Simulation summary

Interstitial Cl in B4C in Cm was studied in HSE06 (remark: this charge state isn't settled), where its nearest-neighbour Cl–B distance, charge state +1 equals 1.64 Å, its nearest-neighbour Cl–B distance, charge state -2 equals 1.71 Å and its nearest-neighbour Cl–B distance, charge state -3 equals 1.67 Å.